Crystal & Symmetry & System & Method & Average outward displacement of the defect's nearest neighbors [Å] & Maximum change in position of a host atom [Å] \\
\hline
BaPt4In & F-43m, cubic & neutral antisite indium on the barium sublattice, simulation box of 24 atoms & DFT-PBEsol & -0.090 & 0.158 \\